- tetragonal BaMgPF (P4/nmm): r2SCAN, of the electrons alone, at long wavelengths refractive index 2.254, birefringence 0.283
- Ca2ZnBiAs (Cmc21): HSE06 with spin-orbit coupling overall share of the conduction edge's spins on one axis in HSE06 80 %, valley splitting of the valence edge in HSE06 0.000 meV, excess of the least direct gap over the band gap with spin-orbit coupling in HSE06 0.01 eV
- monoclinic Bi2HgSe2Cl4 (P21/c): r2SCAN volume 27.3 Å³ per atom
- tetragonal LiAlSe2 (I-42d): a calculation of effective masses (r2SCAN on HSE06's structure, without spin-orbit coupling) mean hole mass in r2SCAN 1.15 mₑ, density-of-states mass of the electrons 0.41 mₑ, electron mass in the lightest direction 0.38 mₑ, electron mass in the heaviest direction 0.49 mₑ, electrons' distance to the next band at their edge 0.18 eV, density-of-states mass of the holes 1.30 mₑ
- LiScTe2 (P-3m1): HSE06, on the structure from r2SCAN+rVV10 electronic permittivity in HSE06 8.79
- NiAs-type ScTe: PBEsol net moment 0.00 μB per atom
- orthorhombic DyOsB2 (Pnma): r2SCAN, quasi-harmonic to first order mean linear thermal expansion at 300 K by r2SCAN 6.6 10⁻⁶/K, mean linear thermal expansion from 300 to 1000 K by r2SCAN 7.8 10⁻⁶/K, mean Grüneisen parameter at 300 K by r2SCAN 1.62, thermal pressure coefficient at 300 K by r2SCAN 4.24 MPa/K
- rhombohedral Li3GeSb3Te7 (R3): HSE06 theoretical least direct gap 1.05 eV
- rocksalt GeS: r2SCAN+rVV10 energy of formation -0.18 eV per atom [experiment: GeS (Pnma): formation enthalpy -69 kJ/mol (298 K)]
- tetragonal RbOCN (P4/mmm): r2SCAN highest vibration at Γ, without the longitudinal shift 2301 cm⁻¹, strongest Raman line between 120 and 400 cm⁻¹ 175 cm⁻¹, scattering efficiency of the strongest Raman line between 120 and 400 cm⁻¹ 0.3 10⁻⁹ per cm and steradian, scattering efficiency of all the Raman lines between 120 and 400 cm⁻¹, longitudinal ones aside 0.3 10⁻⁹ per cm and steradian, share of the strongest Raman line between 120 and 400 cm⁻¹ in the spectrum's area 0.0 %
- cubic Li2PdAl (F-43m): PBEsol resistivity at 300 K 7.4 μΩ cm
- tetragonal LiMg2AlS4 (I-4): r2SCAN energy above competing phases 24 meV/atom
- Pt2CdZn (P4/mmm): r2SCAN energy of formation -0.46 eV per atom
- RaRu2P2 (I4/mmm): r2SCAN volume 20.7 Å³ per atom
- tetragonal SrHg2IF (P4/nmm): r2SCAN width of the clear window above the lowest plasmon 1.35 eV, width of the hyperbolic range of photon energy 0.43 eV, chroma C* 12, lightness L* 62, redness a* -4, yellowness b* -11
- monoclinic PdPtSe4 (C2/m): r2SCAN+rVV10 volume 20.3 Å³ per atom
- tetragonal KInTe2 (I4/mcm), gap: own, wavelength: 589, thickness: 500: r2SCAN+rVV10 with independent particles and r2SCAN+rVV10's gap, where absorption reaches 1 per μm (remark: by direct transitions alone, 0.75 eV above the indirect gap) photon energy at which absorption reaches 1 per μm 2.06 eV
- Ba2PdTe4 (Immm): r2SCAN+rVV10 volume 36.8 Å³ per atom
- Ra2TiO4 (I4/mmm): HSE06 energy of formation -2.93 eV per atom
- LiFeP (P4/nmm): r2SCAN net moment 0.00 μB per atom
- cubic Li2RuSi (F-43m): r2SCAN density 4.92 g/cm³, energy above competing phases 74 meV/atom, cohesive energy 3.86 eV/atom, states at Fermi level 0.35 per eV per atom
- Rb4Ba5W7O28 (P-4): r2SCAN net moment 0.00 μB per atom
- rhombohedral BaCaTe2S6 (R3), wavelength: 2090: crystal optics for second-harmonic generation (r2SCAN+rVV10's bands, shifted to HSE06's gap) walk-off of the best phase-matched direction at 2090 nm 3.3 degrees, birefringence at 2090 nm 0.141, shortest phase-matched harmonic 778 nm
- tetragonal LiNi2FeO4 (I4/mmm): r2SCANh energy of formation -1.74 eV per atom